Calculated properties

* Ir3LuB2 in No. 191: r2SCAN shear modulus μ 135 GPa, tensile modulus 347 GPa
* sodium aluminate in No. 227: r2SCAN shear modulus μ 123.2 GPa, tensile modulus 297 GPa
* BiCs2IO6 in No. 225: r²SCAN+rVV10 shear modulus μ 56 GPa, tensile modulus 143 GPa
* cobalt monoboride in No. 62: r2SCAN shear modulus μ 165.2 GPa, tensile modulus 424 GPa
* NiTa2C2 in No. 71: r2SCAN shear modulus μ 129.3 GPa, tensile modulus 340 GPa
* Mn3Be10O16 in No. 10: r²SCAN+U shear modulus μ 149 GPa, tensile modulus 365 GPa
* VNa3Se4 in No. 217: r²SCAN+rVV10 shear modulus μ 4 GPa, tensile modulus 12 GPa
* GaNi2Sc in No. 62: PBE shear modulus μ 29.9 GPa, tensile modulus 83 GPa
* NaAgTe in Pnma: r²SCAN+rVV10 shear modulus μ 17 GPa, tensile modulus 45 GPa
* Zr5Si3B in No. 193: PBE shear modulus μ 94 GPa, tensile modulus 230 GPa
* TiCrB2 in Pmc21: r2SCAN shear modulus μ 224 GPa, tensile modulus 522 GPa
* Bi3Tm2Tl5Te10 in No. 12: r²SCAN+rVV10 shear modulus μ 18 GPa, tensile modulus 46 GPa
* HfAu2Cl4F2 in No. 69: r²SCAN+rVV10 shear modulus μ 17 GPa, tensile modulus 42 GPa
* BiIn3Ag in No. 129: r2SCAN shear modulus μ 13 GPa, tensile modulus 34 GPa
* NaNbS2 in P63/mmc: PBE shear modulus μ 49 GPa, tensile modulus 121 GPa
* AgLiB2O4 in No. 1: r²SCAN+rVV10 shear modulus μ 29 GPa, tensile modulus 75 GPa